Computed values

Ti8Nb (P6/mmm) by r2SCAN+rVV10 -> shear modulus μ 49 GPa, E 128 GPa
Cs2Sb4S7 (C2/c) by r2SCAN+rVV10 -> shear modulus μ 10 GPa, E 25 GPa
Sr3Ag2 (R-3) by r²SCAN -> shear modulus μ 10 GPa, E 27 GPa
Mg30FeSnO32 (P4/mmm) by r2SCAN+U -> shear modulus μ 119 GPa, E 287 GPa
Fe3Co4Ge2 (P-3m1) by r²SCAN -> shear modulus μ 93 GPa, E 238 GPa
Cu2MgSiO5 (C2/m) by r2SCAN+U -> shear modulus μ 53 GPa, E 140 GPa
H10B2N2 (Pc) by r²SCAN -> shear modulus μ 6 GPa, E 15 GPa
Ta6O (C2/m) by r²SCAN -> shear modulus μ 85 GPa, E 227 GPa
LaCoGe3 (I4mm) by r2SCAN+rVV10 -> shear modulus μ 62 GPa, E 156 GPa
Cu7Te4 (P-3m1) by r2SCAN+rVV10 -> shear modulus μ 27 GPa, E 71 GPa
BaSc2Si3O10 (P21/m) by r²SCAN -> shear modulus μ 58 GPa, E 150 GPa
hexagonal NbB2 by r²SCAN -> shear modulus μ 212 GPa, E 514 GPa [expt.: Young's modulus = 637 GPa (298 K)]
AgMg2GaS4 (Pmn21) by r²SCAN -> shear modulus μ 21 GPa, E 56 GPa
B2 RuGa (Pm-3m) by r²SCAN -> shear modulus μ 104 GPa, E 270 GPa
Ta7W (R-3m) by r2SCAN+rVV10 -> shear modulus μ 71 GPa, E 192 GPa
LaNi4Cu (P-6m2) by r²SCAN -> shear modulus μ 59 GPa, E 156 GPa